Simulation summary

Formula & Functional & Remark & Adatom-surface atom exchange rate per path at 25 °C [s⁻¹] & Adatom-surface atom exchange rate per path at 100 °C [s⁻¹] & Adatom-surface atom exchange rate per path at 250 °C [s⁻¹] & Adatom-surface atom exchange rate per path at 400 °C [s⁻¹] \\
\hline
a single Mn adatom on Rh(110) & transition-state theory on PBEsol & the same calculation in r2SCAN+rVV10 missed its lab check on barriers; the prefactor is assumed, and may be tenfold off & 0.18 & 79 & 80000 & 3.7e+06 \\